Compound, Space group, Method, Result
Cs3RbV2O7, C2/m, r²SCAN shifted to the HSE06 gap, static index of refraction (electronic only) 1.78; high-frequency dielectric constant 3.17; n(589 nm) 1.81; optical anisotropy Δn in the long-wavelength limit 0.087; Δn at 589 nm 0.092; Abbe number (νd) 32
V3O5F3, Cc, r²SCAN+U shifted to the HSE06 gap, static index of refraction (electronic only) 2.28; high-frequency dielectric constant 5.21; n(589 nm) 2.54; optical anisotropy Δn in the long-wavelength limit 0.225; Δn at 589 nm 0.310; optical absorption edge at 1 μm⁻¹ (direct transitions only) 2.23 eV
C9H8CuN4O3, P-1, r²SCAN+rVV10 shifted to the HSE06 gap, static index of refraction (electronic only) 1.74; high-frequency dielectric constant 3.04; n(589 nm) 1.78; optical anisotropy Δn in the long-wavelength limit 0.467; Δn at 589 nm 0.509; Abbe number (νd) 24
TeCl, C2/m, r²SCAN+rVV10 shifted to the HSE06 gap, static index of refraction (electronic only) 3.07; high-frequency dielectric constant 9.41; n(589 nm) 3.75; optical anisotropy Δn in the long-wavelength limit 0.521; Δn at 589 nm 0.900; optical absorption edge at 1 μm⁻¹ (direct transitions only) 2.05 eV
Rb2Cu2SeS, Amm2, r²SCAN+rVV10 shifted to the HSE06 gap, static index of refraction (electronic only) 2.04; high-frequency dielectric constant 4.16; n(589 nm) 2.21; optical anisotropy Δn in the long-wavelength limit 0.444; Δn at 589 nm 0.726; optical absorption edge at 1 μm⁻¹ (direct transitions only) 2.65 eV
Hg2PdPuO6, C2/m, r²SCAN shifted to the HSE06 gap, static index of refraction (electronic only) 2.72; high-frequency dielectric constant 7.40; n(589 nm) 3.37; optical anisotropy Δn in the long-wavelength limit 0.365; Δn at 589 nm 0.560; optical absorption edge at 1 μm⁻¹ (direct transitions only) 2.01 eV
BiB2O4F, P32, r²SCAN shifted to the HSE06 gap with spin–orbit coupling, static index of refraction (electronic only) 1.92; high-frequency dielectric constant 3.67; n(589 nm) 1.95; optical anisotropy Δn in the long-wavelength limit 0.035; Δn at 589 nm 0.038; Abbe number (νd) 33
SrLaCoRuO6, Pc, r²SCAN+U shifted to the HSE06 gap, static index of refraction (electronic only) 2.47; high-frequency dielectric constant 6.08; n(589 nm) 2.79; optical anisotropy Δn in the long-wavelength limit 0.030; Δn at 589 nm 0.106; optical absorption edge at 1 μm⁻¹ (direct transitions only) 2.36 eV